With PET-OMAD-S (machine-learned potential), we obtain for S5TeZn6 in C2 a min. optical phonon freq. at Γ (imag. as negative) of 69.92 cm-1. With SevenNet-l3i5 (machine-learned potential), we obtain for Cd2HgS2Te in I-4m2 a min. optical phonon freq. at Γ (imag. as negative) of 33.48 cm-1. With PET-OMat-S (machine-learned potential), we obtain for AlAs2Ga2P in Imm2 a min. optical phonon freq. at Γ (imag. as negative) of 71.30 cm-1. Calculations on Ge2MnZr in P4/nmm with PET-OMat-S (machine-learned potential) yield a min. optical phonon freq. at Γ (imag. as negative) of 98.90 cm-1. Calculations on InSc3Zn2 in P4/mmm with PET-OMat-S (machine-learned potential) yield a min. optical phonon freq. at Γ (imag. as negative) of 85.48 cm-1. With MACE-MPA-0 (machine-learned potential), we obtain for La2Hf2O5Se2 in I4/mmm a min. optical phonon freq. at Γ (imag. as negative) of 40.20 cm-1. Calculations on AuCa3Pt2 in Cmmm with DFT-PBEsol yield a min. optical phonon freq. at Γ (imag. as negative) of 18.21 cm-1. With DFT-PBEsol, we obtain for LaSiZn in I41md a min. optical phonon freq. at Γ (imag. as negative) of 98.50 cm-1. Calculations on AgPd8 in I4/mmm with EAM (force field) yield a min. optical phonon freq. at Γ (imag. as negative) of 104.9 cm-1. With DFT-PBEsol, we obtain for AgInNi2 in P-3m1 a min. optical phonon freq. at Γ (imag. as negative) of -33.26 cm-1. Calculations on SrPt2Zn4 in P42/mnm with SevenNet-l3i5 (machine-learned potential) yield a min. optical phonon freq. at Γ (imag. as negative) of 33.10 cm-1. With DFT-PBEsol, we obtain for CoNi2Si5V in Imm2 a min. optical phonon freq. at Γ (imag. as negative) of 117.8 cm-1. With DFT-PBEsol, we obtain for Y2FeIrGa4 in Amm2 (remark: not the ground state) a min. optical phonon freq. at Γ (imag. as negative) of 66.82 cm-1. With DFT-PBEsol, we obtain for F3KSn in R-3 a min. optical phonon freq. at Γ (imag. as negative) of 85.92 cm-1. Calculations on KLi2SbSe4 in I-42m with PET-OMAD-S (machine-learned potential) yield a min. optical phonon freq. at Γ (imag. as negative) of 31.84 cm-1. With PET-OMat-S (machine-learned potential), we obtain for ZrTiN in C2/m a min. optical phonon freq. at Γ (imag. as negative) of 150.1 cm-1.